{"formula": "P42/nmc tetragonal HfO₂, Ba on 6.25% of cation sites, compensating O vacancies on 3.12% of O sites", "case": "epitaxially strained to the (111) plane of the polar phase at 0% biaxial strain, in its own lowest-energy orientation, single Hf₃₀Ba₂O₆₂ SQS", "xc": "r2SCAN", "remark": "the same calculation in r2SCAN+rVV10 missed its lab check; the tetragonal cell is distorted, and is tetragonal only on average", "energy relative to the polar o-phase (Pca2_1) film [meV per formula unit]": 7.5}
{"formula": "reaction Ni(Me-amd)2* → Ni(CH3NC(CH3)NCH2)(Me-amd)* + H* on Ni/Si-terminated NiSi(111) precovered with 3.9 CH3 per nm²", "case": "1.54 nm² cell, Me-amd: N,N'-dimethylacetamidinate", "xc": "rev-vdW-DF2", "remark": "the layer rearranges into a higher form than its reference, and a lower one may exist", "C–H distance in the transition state, breaking bond [Å]": 1.60, "rigid-slab imaginary frequency at the first-order saddle point, given as a positive number [cm-1]": 821, "Bader charge on the adsorbate in the transition state (net) [e]": -1.62, "zero-point vibrational energy correction to the forward reaction barrier [eV]": -0.13}